Task: estimate the LAK + Landauer transport result for S at the Σ5 (001) twist grain boundary in fcc Rh (substituting for Rh, 1.38 solute atoms per nm²) (remark: the same calculation in r2SCAN missed its lab check on pure metals' clean boundaries; may not be converged).
Answer: solute-induced increase in specific grain boundary resistance 0.069 fΩ m², AR 0.444 fΩ m², R̄ 51.6 % and area-normalised Landauer conductance, G/A 1.162 ×10¹⁵ S/m²

Q: What does r²SCAN+rVV10//rev-vdW-DF2 give for scission of surface-bound CCN into surface-bound CN and a carbon adatom on the Si termination of TaSi₂(101̄2) (remark: not checked against measurements; the surface itself rearranges)?
A: The reaction energy at infinite separation of the adsorbed species is 0.78 eV.

Q: What does rev-vdW-DF2 give for MoO₂F(a) → MoOF(a) + O(a) on the Mo(111) facet (remark: this method missed its lab check)?
A: The activation energy from the adsorbed reactant is 1.00 eV.

Task: estimate the LAK on r²SCAN geometries result for SiGe (F-43m) with B on 3.7% of the Ge sites (8.7×10²⁰ cm⁻³) (ordered alloy, periodic array of neutral dopants, at the undoped r2SCAN lattice, no spin-orbit coupling) (remark: not checked against measurements).
Answer: L-valley energy relative to the conduction band minimum in the undoped host 0.451 eV and shift of the L-point conduction band valley relative to EC after doping -0.025 eV

Task: estimate the r²SCAN+rVV10 result for the reaction GeH4(g) + H* → GeH3* + H2(g) (exchange with a surface group; the molecule's Ge atom gives one of its own H atoms to the leaving group, and takes the surface's) at a surface Si atom on H-covered Si(001)-2×1, with one C atom just under the site (2.36 nm² cell).
Answer: zero-point energy correction to the activation energy from the adsorbed state -0.12 eV, zero-point energy correction to the transition-state energy relative to the separated reactants -0.09 eV, zero-point vibrational energy (ZPVE) correction to the adsorption energy of the reactant before it reacts 0.03 eV and change in zero-point energy from the separated reactants to the separated products -0.11 eV

Task: estimate the LAK + Boltzmann transport with a constant mean free path result for cubic Laves phase SrPd2 (Fd-3m) (r2SCAN structure) (remark: the same calculation in r2SCAN missed its lab check; the mean Hall coefficient's sign depends on the scattering that is assumed).
Answer: ordinary RH at 295 K (low-field limit, negative if electron-like) -15.2 ×10⁻¹⁰ m³/C

Task: estimate the ωB97M-V//ωB97X-D3(BJ) result for the gas-phase dissociative electron attachment e⁻ + AlH2(OH) → AlH(OH)⁻ + H (remark: not checked against measurements).
Answer: 0 K thermochemical limit for the reaction 2.51 eV

Q: What does PBEsol give for the Si vacancy on Ni/Si-terminated MnP-type NiSi(010) (ideal cut) (remark: the same calculation in r2SCAN missed its lab check on pure metals' adatoms; its lowest form is 2 × Si vacancy plus Si on Ni's site plus Ni adatom; a lower form of the defect may exist; this ideal face wouldn't be stable in equilibrium)?
A: The hopping barrier along [100] is 0.79 eV, the sum of formation and migration energies for diffusion along [100], stoichiometric composition at 300 °C is 1.66 eV, the energy of the saddle point for diffusion in the [100] direction with respect to the unreconstructed defect is 0.56 eV, the migration barrier across [100] is 1.03 eV, the Arrhenius activation energy for diffusion (formation + migration) at right angles to [100], stoichiometric material at 300 °C is 1.91 eV and the height of the saddle point above the unreconstructed defect for motion across [100] is 0.80 eV.

Task: estimate the r²SCAN+rVV10 result for the band of the bend of OH bonded to Hf and Si (one mode per cell) at the reacting site before the step O-HfCl3* + N2H4 → O-HfCl2(NHNH2)* + HCl (earlier: HfCl4 binds at O-H and loses Cl as HCl) on α-cristobalite SiO₂(101) surface with 4.9 single silanol groups per nm² (simulation cell of 1.6 nm²) (remark: not checked against measurements).
Answer: out-of-plane IR intensity per cell 130 km/mol

Q: What does r²SCAN on r²SCAN+rVV10 geometries give for Zr in place of Hf at the 180° domain wall on (100) in polar orthorhombic (Pca21) HfO2 (with the tetragonal pattern kept and the polar layers in register, charge 0, defect at (0, 0, 0) of the non-polar parent's cell, one defect per 51 Å² of wall, wall moving with oxygen staying in its cation tetrahedron) (remark: not checked against measurements; the fixed cell favours places midway through a step; depends on the cell's width)?
A: The energy barrier for the DW to step through the point defect, easy direction of motion is 0.263 eV, the activation energy for the domain wall to step through the defect (harder direction) is 0.263 eV, the ΔE_barrier for the DW to pass the defect, overall, easier direction is 0.328 eV and the overall DW propagation barrier across the defect site (harder direction) is 0.329 eV.

Task: estimate the PBE0-D3(BJ)/SMD//B3LYP-D4 result for the silicon nitride wet-etch step in which aqueous H₃O⁺ breaks the Si-N bond of the model cluster Si(OH)₃-NH₂ by acid hydrolysis (microsolvated by 2 extra waters, 1 mol/L etchant, associative route, not the most favorable path found) (remark: this method missed its lab check; ωB97M-V's Si-N barriers are far below those from measured etch rates).
Answer: overall free-energy barrier ΔG‡ (25 °C, largest climb from the reactants or any earlier minimum) 33.7 kJ/mol

Q: What does PBEsol give for Cu_2 cluster on TiN(111) with NH at 100% of the next-layer N sites (lowest-energy isomer identified, without surface reaction) (remark: the same calculation in r2SCAN+rVV10 missed its lab check; an idealized termination)?
A: The island binding energy per atom with respect to well-separated adatoms (> 0 if bound) is 0.04 eV, the dissociation energy for loss of one atom as an isolated adatom is 0.07 eV, the energy per atom relative to the bulk metal is 1.68 eV and the energy released per atom on forming the adsorbed cluster from free gas-phase atoms (positive if exothermic) is 2.40 eV.

Task: estimate the HSE06 result for the point defect Feᵢ in Si-I (charge 0, spin 1, about Td symmetry, nucleus: Si with 4 Si at 2.34 to 2.38 Å and 1 Fe at 2.40 Å, 2.4 Å from the atom with the most spin, mean of 4 alike) (remark: the isotropic part lacks core polarization).
Answer: ²⁹Si isotropic hyperfine coupling constant 2.34 MHz and b(²⁹Si) (A∥ = a + 2b) 2.11 MHz

Q: What does optB88-vdW//rev-vdW-DF2 give for the reaction Co(EtCp)2* → Co(EtCp)* + (EtCp)* on Si-terminated CoSi2(111) (remark: the same calculation in rev-vdW-DF2 missed its lab check; the saddle is mainly another motion than the bond's breaking)?
A: The activation energy from the adsorbed reactant is 2.04 eV and the ETS relative to the gas-phase reactant is 0.09 eV.

Task: estimate the B2GP-PLYP-D3(BJ)//ωB97X-D3(BJ) result for the gas-phase dissociation GeCl2(OtBu) → GeCl2 + OtBu (remark: not checked against measurements).
Answer: BDE(0 K) 1.88 eV

Task: estimate the HSE06 + Boltzmann transport with a constant mean free path result for tetragonal YNi₄P₂ (yttrium nickel phosphide) (P4₂/mnm, No. 136) (r²SCAN geometry) (remark: the same calculation in r2SCAN missed its lab check).
Answer: single-band carrier concentration at 295 K from the absolute value of the mean RH 1.32 ×10²² cm⁻³ and Hall mobility per nanometre of carrier mean free path (T = 295 K) 3.14 cm2/V·s